DFT results

With HSE06-D3//r²SCAN+rVV10, we obtain for OH adsorbed on α-cristobalite SiO2(101) with 4.9 NH2 per nm² (coverage 0.61 per nm², reacted: its O on 1 Si, H2N came loose from the slab, and in the surface 1 Si-N bond opened) (remark: not checked against measurements; the surface is metastable, as it has a lower form; other products may be lower) a reaction energy for chemisorption from the gas, with reaction at the surface (negative = exothermic) of -1.17 eV. With RPBE-D3//r²SCAN+rVV10, we obtain for NO on Ge(100)(2×1) with a single OH and a single H on each dimer, the OH groups aligned on one side of the row (coverage 0.78 per nm², reacted: its N on 2 Ge, inserted into a surface bond, and in the surface 1 Ge-Ge bond opened) (remark: not checked against measurements; other products may be lower) a reaction energy for chemisorption from the gas, with reaction at the surface (negative = exothermic) of -0.60 eV. Calculations on Pt(MeCp)Me3 adsorbed on bare GaN(10-10) (coverage 1.01 per nm², reacted: split into PtC8H13 (on Ga and N) and CH3 (on Ga), 4 Pt-C bonds opened) with RPBE-D3//r²SCAN+rVV10 (remark: not checked against measurements; other products may be lower) yield a reaction energy for chemisorption from the gas, with reaction at the surface (negative = exothermic) of -2.52 eV. With RPBE-D3//r²SCAN+rVV10, we obtain for aniline adsorbed on bare β-Si3N4(10-10) (coverage 0.76 per nm², reacted: split into C6H6N (on Si) and H (on N), 1 N-H bond opened) (remark: not checked against measurements; other products may be lower) a reaction energy for chemisorption from the gas, with reaction at the surface (negative = exothermic) of -4.08 eV. With RPBE-D3//r²SCAN+rVV10, we obtain for F2 adsorbed on fluorinated anatase TiO2(101), with 5.2 terminal F and 5.2 bridging F per nm² (coverage 0.86 per nm², reacted: split into 2 × F (on Ti), 1 F-F bond opened) (remark: not checked against measurements; other products may be lower) a reaction energy for chemisorption from the gas, with reaction at the surface (negative = exothermic) of -0.40 eV. Calculations on F₂ on the fluorinated (111) surface of bixbyite In₂O₃ carrying 3.4 bridging F atoms per nm² (coverage 0.56 per nm², reacted: split into 2 × F (on In), 1 F-F bond opened) with RPBE-D3//r²SCAN+rVV10 (remark: not checked against measurements; other products may be lower) yield a reaction energy for chemisorption from the gas, with reaction at the surface (negative = exothermic) of -2.30 eV. With rev-vdW-DF2, we obtain for O₃ on the clean WC(0001) surface, W-terminated (coverage 1.14 per nm², reacted: split into 3 × O (on W), 2 O-O bonds opened) (remark: the same calculation in r2SCAN+rVV10 missed its lab check) a reaction energy for chemisorption from the gas, with reaction at the surface (negative = exothermic) of -15.71 eV. With RPBE-D3//r²SCAN+rVV10, we obtain for InMe3 adsorbed on fluorinated wurtzite ZnO(0001), with 5.6 bridging F per nm² (coverage 0.92 per nm², reacted: split into InC2H6 (on F) and CH3 (on Zn), 1 In-C bond opened) (remark: not checked against measurements; the slab has an unscreened polarization field; other products may be lower) a reaction energy for chemisorption from the gas, with reaction at the surface (negative = exothermic) of -2.12 eV. Calculations on XeF₂ adsorbate on a clean In₀.₅Ga₀.₅As(110) substrate (coverage 0.69 per nm², reacted: split into Xe (unbound), F (on Ga) and F (on As), 2 Xe-F bonds opened) with HSE06-D3//r²SCAN+rVV10 (remark: the same calculation in r2SCAN+rVV10 missed its lab check; the alloy is an ordered stand-in; other products may be lower) yield a reaction energy for chemisorption from the gas, with reaction at the surface (negative = exothermic) of -5.15 eV. With ωB97M-V//r²SCAN+rVV10, we obtain for MoCl₅ adsorbed on the hydroxylated bixbyite Y₂O₃ (111) surface (3.1 bridging OH nm⁻²) (coverage 0.52 per nm², reacted: split into MoOCl4 (with O from the surface, on Y) and Cl (on Y), 1 Mo-Cl bond opened) (remark: not checked against measurements; other products may be lower) a reaction energy for chemisorption from the gas, with reaction at the surface (negative = exothermic) of -4.87 eV. Calculations on Hf(NMe2)4 adsorbed on AlN(0001), with OH on three in four of the top Al atoms and H2O on the rest (coverage 1.00 per nm², reacted: HfC8H26N4 (with H2 from the surface, on O), 1 C-H bond opened and 1 N-H bond formed) with rev-vdW-DF2//r²SCAN+rVV10 (remark: not checked against measurements; the slab has an unscreened polarization field; the surface is metastable, as it has a lower form; other products may be lower) yield a reaction energy for chemisorption from the gas, with reaction at the surface (negative = exothermic) of -1.83 eV. With r²SCAN+rVV10, we obtain for SiH3(NMe2) adsorbed on Pt(111), with a quarter layer of O in fcc hollows (2×2) (coverage 0.94 per nm², reacted: split into SiC2H8N (on O and Pt) and OH (with O from the surface, unbound), 2 Si-H bonds opened and 1 N-H bond formed) (remark: not checked against measurements; other products may be lower) a reaction energy for chemisorption from the gas, with reaction at the surface (negative = exothermic) of -5.40 eV. Calculations on EtSH adsorbed on hydroxylated α-Al2O3(1-102), with 4.1 terminal OH and 4.1 bridging OH per nm² (coverage 0.82 per nm², reacted: split into C2H5S (on Al) and H (on O), 1 S-H bond opened) with rev-vdW-DF2//r²SCAN+rVV10 (remark: not checked against measurements; other products may be lower) yield a reaction energy for chemisorption from the gas, with reaction at the surface (negative = exothermic) of -1.06 eV. Calculations on ClF3 adsorbed on Si(110), with one H on each top Si atom (coverage 0.80 per nm², reacted: split into Cl (on Si) and 3 × F (on Si), 3 Cl-F bonds opened) with rev-vdW-DF2//r²SCAN+rVV10 (remark: not checked against measurements; other products may be lower) yield a reaction energy for chemisorption from the gas, with reaction at the surface (negative = exothermic) of -10.18 eV. Calculations on adsorption of MoF₆ on bare hexagonal La₂O₃(0001) (coverage 0.83 per nm², reacted: split into MoOF5 (with O from the surface, on La) and F (on La), 1 Mo-F bond opened) with HSE06-D3//r²SCAN+rVV10 (remark: not checked against measurements; other products may be lower) yield a reaction energy for chemisorption from the gas, with reaction at the surface (negative = exothermic) of -4.18 eV. With RPBE-D3//r²SCAN+rVV10, we obtain for HBr adsorbed on InP(100)-(2×2), ending in P dimers with one H each (coverage 0.72 per nm², reacted: split into Br (on In) and H (on P), 1 Br-H bond opened) (remark: not checked against measurements; other products may be lower) a reaction energy for chemisorption from the gas, with reaction at the surface (negative = exothermic) of -1.10 eV.